Calculated properties

compound	space group	case	method	result
orthorhombic Ti4CN	Cmmm, No. 65	at the lattice parameters of Hf4CN	HSE06	calculated band gap 0.00 eV
hexagonal Cu6WTi2	P6/mmm, No. 191	at 4.5 gigapascals	rVV10	density of states within about 0.2 eV of the Fermi level 0.361 states/eV per atom
Nb3Ag	P4/nmm	-	HSE12	density of states within about 0.2 eV of the Fermi level 0.613 states/eV per atom
tetragonal PbAu4Ca5	P4/mmm, No. 123	-	SevenNet-0 (machine-learned potential)	bulk modulus 42 GPa